Calculations on Ni3PtPd3Al (C2/c) with DFT-r2SCAN (remark: doubtful) yield a density of states within about 0.4 eV of the Fermi energy of 0.750 states/eV per atom.